Compound, Space group, Case, Functional, Remark, Calculated band gap [eV]
Ca2MgNi4Al3, No. 115, lattice parameters set to Ca2MgPt4Al3 values, TASK, -, 0.00
Ge6SSeTe4, No. 164, -, DFT-PBEsol, -, 0.16
SnH3Cl, No. 36, at 1 gigapascals, r²SCAN+D3(BJ), -, 4.75
TaFeAs, No. 189, -, DFT-HSE06, doubtful: it relaxed to a cell whose proportions differ from the given one's by over 8%, 0.00